According to r2SCAN+rVV10, C$_{30}$H$_{22}$Co$_2$N$_4$O$_{10}$ (P$\bar{1}$) has a bulk modulus B$_0$ of 21 GPa. According to r2SCAN, Sc$_6$O$_5$N (C2/m) has a bulk modulus B$_0$ of 191 GPa. At the r2SCAN level, YScAu$_4$ (P4/mmm) shows a bulk modulus B$_0$ of 119 GPa. At the r2SCAN level, Hg3AsO4 (P21/c) shows a bulk modulus B$_0$ of 37 GPa.